a free-standing (001) film of 6 cation layers cut from antipolar orthorhombic (Pbca) HfO2, indexed on a 10.0 × 5.2 × 5.0 Å cell, with 2 × (O replaced by 2 F) on each face per 52 Å² cell / r2SCAN+rVV10 (remark: not checked against measurements) / mean bond length in cation layer 1 (counted from the surface, mean of both faces) 2.061 Å / mean bond length in cation layer 2 (counted from the surface, mean of both faces) 2.136 Å / mean bond length in cation layer 3 (counted from the surface, mean of both faces) 2.132 Å
unsupported 6-cation-layer ZrO2 (110) slab cleaved from the tetragonal P42/nmc phase, 3.6 × 3.6 × 5.2 Å cell setting, bare surfaces, lateral lattice parameters relaxed, areas from the unrelaxed slab / r2SCAN+rVV10 (remark: not checked against measurements) / mean bond length in cation layer 1 (counted from the surface, mean of both faces) 2.073 Å / mean bond length in cation layer 2 (counted from the surface, mean of both faces) 2.149 Å / mean bond length in cation layer 3 (counted from the surface, mean of both faces) 2.159 Å